PBEsol+DMFT run on tetragonal FeNi3 (space group #123) (remark: not the ground state) finished: maximum long-time d-shell magnetic moment in the paramagnetic phase = 2.522 μB, max. d-shell μ_inst = 2.745 μB
PBEsol+DMFT run on hexagonal Rh3Al (space group #194) finished: maximum long-time d-shell magnetic moment in the paramagnetic phase = 0.066 μB, max. d-shell μ_inst = 1.239 μB, mass enhancement m*/m = 1.150
PBEsol+DMFT run on tetragonal ZrTi2InB (space group #123) finished: maximum long-time d-shell magnetic moment in the paramagnetic phase = 0.203 μB, max. d-shell μ_inst = 1.606 μB, mass enhancement m*/m = 1.208
PBEsol+DMFT run on tetragonal ZrRu2Sb (space group #123) finished: maximum long-time d-shell magnetic moment in the paramagnetic phase = 0.031 μB, max. d-shell μ_inst = 1.455 μB, mass enhancement m*/m = 1.119
PBEsol+DMFT run on tetragonal Co4Rh (space group #87) finished: maximum long-time d-shell magnetic moment in the paramagnetic phase = 0.847 μB, max. d-shell μ_inst = 1.669 μB, mass enhancement m*/m = 2.333
PBEsol+DMFT run on hexagonal La2Ni2I (space group #187) finished: maximum long-time d-shell magnetic moment in the paramagnetic phase = 0.118 μB, max. d-shell μ_inst = 1.020 μB, mass enhancement m*/m = 1.234
PBEsol+DMFT run on tetragonal ZrTi2N3 (space group #123) finished: maximum long-time d-shell magnetic moment in the paramagnetic phase = 0.173 μB, max. d-shell μ_inst = 1.482 μB, mass enhancement m*/m = 1.185
PBEsol+DMFT run on rhombohedral PrNiO3 (space group #167) finished: maximum long-time d-shell magnetic moment in the paramagnetic phase = 0.599 μB, max. d-shell μ_inst = 1.360 μB, mass enhancement m*/m = 2.694
PBEsol+DMFT run on monoclinic Nb6C2ON3 (space group #8) finished: maximum long-time d-shell magnetic moment in the paramagnetic phase = 0.053 μB, max. d-shell μ_inst = 1.634 μB, mass enhancement m*/m = 1.068
PBEsol+DMFT run on tetragonal Pt2CoAl3 (space group #123), +0.75% uniaxial deformation along [110] finished: maximum long-time d-shell magnetic moment in the paramagnetic phase = 0.264 μB, max. d-shell μ_inst = 1.327 μB, mass enhancement m*/m = 1.259
PBEsol+DMFT run on orthorhombic FeCo2In2Ga2 (space group #69) finished: maximum long-time d-shell magnetic moment in the paramagnetic phase = 0.732 μB, max. d-shell μ_inst = 1.908 μB, mass enhancement m*/m = 1.776
PBEsol+DMFT run on hexagonal Ti5AlC2 (space group #187), using the Zr5AlC2 cell parameters finished: maximum long-time d-shell magnetic moment in the paramagnetic phase = 0.832 μB, max. d-shell μ_inst = 1.882 μB, mass enhancement m*/m = 1.324